Simulation summary

LaCu4Ga6 (space group P-6m2), neutral Ga vacancy (12-fold site), 33-atom cell, from the pure elements; PET-OMat-S (machine-learned potential); formation energy E_f 0.8 eV
rhombohedral Ba2Pt6BSb (space group R-3m), neutral Ba_i defect, 30-atom cell, μi = μi(pure element); MS-PBEl (remark: doubtful: it includes the strain energy of another functional's geometry); formation energy E_f 1.4 eV
Y2GeCl2, neutral Cl_Ge defect in a sheet, 45-atom cell, μi = μi(pure element); r2SCAN; formation energy E_f -1.1 eV
tetragonal CsNa2SbSe4 (space group I-42m), neutral Va_Cs defect, 32-atom cell, μi = μi(pure element); PBEsol; formation energy E_f 3.9 eV
ikunolite (Bi4S3) (space group R-3m), neutral Va_S defect (6-fold site), Bi-rich case, periodic cell with 28 atoms; PET-MAD-S 1.6 (machine-learned potential) (remark: doubtful: it includes the strain energy of another functional's geometry); formation energy E_f 1.5 eV
tetragonal BaPtAl6 (space group P4/mmm), neutral Va_Pt defect, 32-atom cell, μi = μi(pure element); r2SCAN; formation energy E_f 4.5 eV
orthorhombic La2Rh3Co2B4 (space group Fmmm), neutral B_Co defect, 33-atom cell, μi = μi(pure element); r2SCAN; formation energy E_f 1.6 eV
rhombohedral ThCdNAs (space group R-3m), neutral Cd_Th defect, 32-atom cell, μi = μi(pure element); PBEsol; formation energy E_f 7.0 eV